compound	space group	theory	remark	maximum on-site magnetic moment [μB]	magnetic polarization J [T]	ferromagnetic stabilization energy relative to the lowest competing magnetic order [meV per magnetic atom]
NaV2O4	Pnma	r²SCAN+U	-	1.46	0.49	16
InVO3	P2/c	r²SCAN+U	the magnetic order is undecided	1.55	0.00	-1